## rhombohedral LuNd₄Li₅Se₂S₈ (0001) (R3̄m)
r2SCAN results
surface energy: 0.3 J/m2

## NbOs2Ir (Cmcm), (110) surface
r2SCAN results
surface energy: 2.9 J/m2

## tetragonal Pd₂IrHf (101) (P4/mmm)
r2SCAN results
surface energy: 2.3 J/m2

## β-brass (CuZn) (Pm-3m), (100) surface
r2SCAN results
surface energy: 1.6 J/m2

## hexagonal SnCuSc (101̄3) (P6₃mc)
r2SCAN results
surface energy: 1.4 J/m2

## hexagonal BeScB (101̄2) (P6₃/mmc)
r2SCAN results
surface energy: 1.9 J/m2

## Heusler MnRu₂Sb (331)
r²SCAN+rVV10 results
surface energy: 2.3 J/m2

## ZrNCl (R-3m), (0001) surface
r²SCAN+rVV10 results
surface energy: 0.1 J/m2

## orthorhombic AlMgSc (111) (Cmmm)
r2SCAN results
surface energy: 1.2 J/m2